Calculated properties

[GGA-PBEsol] monoclinic K2SrCd2S4 in C2/m: static dielectric constant = 11.4
[GGA-PBEsol] monoclinic Nb2O5 in C2/m, uniaxial ε_[001] = +3%, ε⊥ = 0: static dielectric constant = 29.2 [lab value: unstrained Nb2O5 (amorphous): static permittivity 40]
[GGA-PBEsol] Li2InAlSe4 in I-4: static dielectric constant = 8.3
[GGA-PBEsol] tetragonal Mg3Cd2ZnTe6 in P-4m2: static dielectric constant = 9.7
[r²SCAN+D3(BJ)-ATM] tetragonal LaAgOSe in P4/nmm, uniaxial ε_[001] = +2%, ε⊥ = 0: static dielectric constant = 22.3
[GGA-PBEsol] orthorhombic ordered LiGe0.5Si0.5S2 in Fmm2: static dielectric constant = 19.8
[r²SCAN+D4] tetragonal ordered Cd0.2Mg0.8S0.8Se0.2 in I-4m2: static dielectric constant = 6.8
[GGA-PBEsol] monoclinic RbTlS5 in Cm: static dielectric constant = 10.3